Computed values

[PET-OMat-S+D3(BJ) (machine-learned potential)] SrAgAs (P63/mmc): energy of formation = -0.78 eV/atom
[r2SCAN] tetragonal LaC2 (I4/mmm), neutral carbon self-interstitial, 24-site supercell: largest shift of a host atom = 0.540 Å